Simulation summary

bismuth scandium iridium oxide (BiSc17Ir6O36) (P1, no. 1)
functional: r2SCANh
formation energy from the elements: -2.95 eV per atom

NiGa2 intermetallic (Fm-3m, no. 225)
functional: r2SCAN
formation energy from the elements: -0.32 eV per atom

AgCd2AlSe4 (I-42m)
functional: r2SCAN
formation energy from the elements: -0.75 eV per atom

Ti8V24BC8 (Pm, no. 6), no spin
functional: r2SCAN
formation energy from the elements: -0.36 eV per atom